DFT results

When the reaction C4H4N* + H* → pyrrole at a full inhibitor layer of pyrrole (bound by pyrrole + OH* → C4H4N* + H2O; 2.7 per nm²) on amorphous Al2O3 with 7.2 OH per nm² (1.11 nm² cell) is calculated with r2SCAN+rVV10 (remark: one patch of a glass that a learned potential made; the slab has a lower form), the Bader charge of the reacting Al atom at the transition state is 2.58 e, the Bader charge of the reacting O atom at the transition state is -1.59 e, the Bader charge of the reacting H atom at the transition state is 0.57 e and the Bader charge of the reacting N atom at the transition state is -1.44 e.

We ran r2SCAN+rVV10 on the reaction GaH(g) + H* → GaH2* (insertion in a surface bond) at a surface Al atom on AlN (0001) face covered with adsorbed hydrogen (three out of four top-layer atoms carry H, 1.00 nm² simulation cell) and found that its Bader charge of the reacting Al atom at the transition state is 2.36 e, its Bader charge of the reacting H atom at the transition state is -0.32 e and its Bader charge of the reacting Ga atom at the transition state is -0.01 e.